Computed values

AgCuB2S4 (I-4, #82) was studied in HSE06 hybrid DFT (remark: doubtful: it includes the strain energy of another functional's geometry), where its excess enthalpy over a mechanical mixture of I-42d CuBS2 and I-42d AgBS2 equals 27.27 meV/atom.